Q: What does hybrid DFT (HSE06) give for V_O in amorphous Sn-Zn-O (Sn:Zn = 1:2 at. ratio) (average over 5 sites with 2 Sn + 2 Zn around the O site, E_F at the CBM, relative to ½O2) (remark: a learned potential made the glass; not checked against measurements; some of its traps are shallow in r2SCAN, and may ionise in a larger cell)?
A: The formation energy in charge state 0 is 3.24 eV.

Q: What does optB88-vdW//rev-vdW-DF2 give for CH3CHOH adsorbed on Mo(110) already carrying 4.5 N(CH3)2 adsorbates per square nanometre (lateral cell area: 1.12 nm²) (remark: the same calculation in rev-vdW-DF2 missed its lab check on clean surfaces; the layer rearranges into a higher form than its reference, and a lower one may exist)?
A: The formation energy (gas-phase references: CH4, H2O, H2) is 1.73 eV and the ΔΔE_ads vs. clean surface (positive = weaker binding) is 0.76 eV.

Task: estimate the DFT (r2SCAN) result for Al substituting for Si near the SiO2/Al0.25Ga0.75N interfaces on both polar faces (2.4 Å into the amorphous SiO2 from interface 1, the metal face, (0001), of Al0.25Ga0.75N against SiO2, at a site bonded to 4 O, Fermi level at the VBM of Al0.25Ga0.75N, against fcc Al and Si) (remark: one site in one model; not checked against measurements).
Answer: defect formation energy in charge state +1 2.98 eV, defect formation energy in charge state 0 2.30 eV and defect formation energy in charge state -1 1.95 eV

Task: estimate the HISS result for H_i close to the Si(001)–Si2N2O boundary (interface 2, depth 0.1 Å (a-Si2N2O), coordinated by 1 N at charge +1 and by 1 Si at charge -1, E_F = Si VBM, H2 reference molecules) (remark: one site in one model; not checked against measurements).
Answer: defect formation energy in charge state 0 1.18 eV

Task: estimate the HISS result for C substituting for Si close to the interface between SiO2 and 4H-SiC(1-100) (0.3 Å into the amorphous SiO2 from interface 1, at a site bonded to 1 C + 3 O, Fermi level at the VBM of 4H-SiC, against graphite and Si) (remark: one site in one model; includes a wider rearrangement of the stack; involves a charge that breaks a bond of the interface's own; not checked against measurements).
Answer: defect formation energy in charge state -2 11.98 eV

Task: estimate the RPBE//rev-vdW-DF2 result for Ru(dmbd)(CO) adsorbed on Al/Ru-terminated RuAl(110) (dmbd: 2,3-dimethylbutadiene) (remark: the same calculation in rev-vdW-DF2 missed its lab check).
Answer: formation energy w.r.t. Ru(s) + CH4(g) + H2O(g) + H2(g) 7.82 eV

Q: What does optB88-vdW//rev-vdW-DF2 give for CoH(PF3)3* on Co/Si-terminated CoSi2(110) (remark: the same calculation in rev-vdW-DF2 missed its lab check)?
A: The formation energy w.r.t. Co(s) + HF(g) + PH3(g) + H2(g) is -8.14 eV.

Q: What does optB88-vdW//rev-vdW-DF2 give for adsorbed H atom on CH3-precovered Ir(211), CH3 precoverage 8.2 × 10¹⁴ cm⁻² (lateral cell area: 1.09 nm²) (remark: the same calculation in rev-vdW-DF2 missed its lab check on clean surfaces)?
A: The ΔE_form, H2(g) reference is -0.35 eV and the ΔΔE_ads vs. clean surface (positive = weaker binding) is 0.37 eV.

Q: What does rev-vdW-DF2 give for NH2/Rh(111) precovered with hfac at a density of 1.3 nm⁻² (1.57 nm² cell, hfac: hexafluoroacetylacetonate) (remark: this method missed its lab check on clean surfaces)?
A: The energy of formation from NH3(g) and H2(g) is -0.72 eV.

Task: estimate the HISS result for an O vacancy near the interface of HfO2/SiO2 on Si(001) (model 2) (0.6 Å into the amorphous SiO2 from interface 3, the second interface of SiO2 with HfO2, at a site bonded to 1 Hf + 1 Si, Fermi level at the VBM of Si, against O2 molecules) (remark: one site in one model; a nearby site is lower; a lower state of another sort isn't counted; not checked against measurements).
Answer: defect formation energy in charge state +2 5.87 eV

Q: What does r2SCAN+rVV10//rev-vdW-DF2 give for AlH(CH3) adsorbed on Al/Sc-terminated Al3Sc(111) precovered with 10.3 Sc per nm² (1.16 nm² cell) (remark: the same calculation in rev-vdW-DF2 missed its lab check on clean surfaces; may include the slab's own magnetism; an adsorbed state may be short-lived)?
A: The formation energy using bulk aluminum and the gas-phase CH4 molecule as references is -0.75 eV.

Q: What does RPBE//rev-vdW-DF2 give for Al(dmap)Cl adsorbed on Al-terminated NiAl(100) (dmap: 1-dimethylamino-2-propoxide) (remark: the same calculation in rev-vdW-DF2 missed its lab check)?
A: The E_f vs. Al(s), CH4(g), H2O(g), NH3(g), HCl(g) and H2(g) is 2.51 eV.